## Mn4AsPo3 [P-6m2]
r2SCAN meta-GGA results
magnetic moment: 0.00 μB/atom